FeCoAlSi (#216); r²SCAN; volume dependence of the magnetic moment, ∂ln m/∂ln V 10.9; hydrostatic bulk modulus 207 GPa
NbFeAl (#74); r²SCAN; volume dependence of the magnetic moment, ∂ln m/∂ln V 1.40; hydrostatic bulk modulus 161 GPa
ZrFeRhIn (#216); r²SCAN; volume dependence of the magnetic moment, ∂ln m/∂ln V 1.02; hydrostatic bulk modulus 146 GPa
MgCoNiGa (F-43m); r²SCAN; volume dependence of the magnetic moment, ∂ln m/∂ln V 1.46; hydrostatic bulk modulus 126 GPa
quadruple perovskite TmCu3Mn4O12; r2SCAN+U (remark: 4f moments left out); volume dependence of the magnetic moment, ∂ln m/∂ln V 0.74; hydrostatic bulk modulus 223 GPa
AuCr2S4 (#227); r²SCAN; volume dependence of the magnetic moment, ∂ln m/∂ln V 0.65; hydrostatic bulk modulus 96.2 GPa
Cr2ZnC (#194); r²SCAN; volume dependence of the magnetic moment, ∂ln m/∂ln V 2.02; hydrostatic bulk modulus 147 GPa
NiPt (#12); r²SCAN; volume dependence of the magnetic moment, ∂ln m/∂ln V 0.77; hydrostatic bulk modulus 224 GPa
LaCo2In5 (Immm); r²SCAN; volume dependence of the magnetic moment, ∂ln m/∂ln V 1.75; hydrostatic bulk modulus 68.2 GPa
CoNbTe2 (#64); r2SCAN+rVV10; volume dependence of the magnetic moment, ∂ln m/∂ln V 1.25; hydrostatic bulk modulus 35.5 GPa
Rb4KHg3F12 (#229); r²SCAN; volume dependence of the magnetic moment, ∂ln m/∂ln V 0.13; hydrostatic bulk modulus 44.9 GPa
Co5Pt2 (#12); r²SCAN; volume dependence of the magnetic moment, ∂ln m/∂ln V 0.47; hydrostatic bulk modulus 217 GPa
Sr4Cu2Fe3O8Se2 (I4/mmm); r²SCAN; volume dependence of the magnetic moment, ∂ln m/∂ln V 0.26; hydrostatic bulk modulus 83.2 GPa
MnSbO4 (I41md); r2SCAN+U; volume dependence of the magnetic moment, ∂ln m/∂ln V 0.37; hydrostatic bulk modulus 205 GPa
Ti6IrGa (Pm-3); r²SCAN; volume dependence of the magnetic moment, ∂ln m/∂ln V 1.02; hydrostatic bulk modulus 147 GPa
MnPd3Au2 (Cmmm); r²SCAN; volume dependence of the magnetic moment, ∂ln m/∂ln V 0.08; hydrostatic bulk modulus 158 GPa